Simulation summary

r2SCAN predicts that Ti3AuAl2 in Cmmm has a Ti 3d PDOS per atom integrated over occupied states of 2.9, a normalized first moment of the occupied Ti 3d projected density of states about E_F of -1.66 eV, an Au 5d PDOS per atom integrated over occupied states of 9.5, a normalized first moment of the occupied Au 5d projected density of states about E_F of -5.55 eV, an Al 3p PDOS per atom integrated over occupied states of 2.6 and a normalized first moment of the occupied Al 3p projected density of states about E_F of -3.09 eV.